Within PBE, a Sn_{Zr} center (site 1 of 2) in rhombohedral ordered Hf₀.₂Zr₀.₈N (space group R3̄m) (doped with 25% tin) is found to have a mean distance from the doped site to its 6 nearest neighbours of 3.106 Å and a change in volume per atom of 16.30 %.
Within PBE+D3(BJ), an atomically thin sheet of monoclinic MoReS₄ (space group Pm) (layer number N = 1) is found to have a mean distance to the nearest neighbour of 2.391 Å, a height between the outermost atoms of 3.306 Å, a lattice constant a of 3.100 Å and a lattice constant b of 5.490 Å.